Ti6C in R-3
functional: r2SCAN
energy of formation: -0.26 eV/atom